{"compound": "manganese magnesium selenide MnMgSe2", "space_group": "R3m", "method": "PBE", "remark": "not the ground state", "magnetization M [μ_B/atom]": 1.25}
{"compound": "Gd2Eu3Al5", "space_group": "Pmmn", "method": "PBE+U", "magnetization M [μ_B/atom]": 3.73}